Simulation summary

Cr10FeCo [I4/mmm] was studied in PBEsol, where its V/N equals 11.1 Å³ per atom.